Simulation summary

## tetragonal zirconium niobium nitride (ZrNbN₂) (space group P4/mmm), [110]–[001] shear strain: +3.38%
DFT-r2SCAN results
lowest zone-centre optic mode frequency (negative when imaginary): 133.2 cm⁻¹

## Fr2NbSeCl5 (space group I4mm), +3% uniaxial strain along [001], other dimensions held
DFT-PBEsol results
lowest zone-centre optic mode frequency (negative when imaginary): 30.11 cm⁻¹
direction-averaged optical dielectric constant: 3.508
polarization-averaged long-wavelength refractive index: 1.873
refractive index difference ne − no: 0.086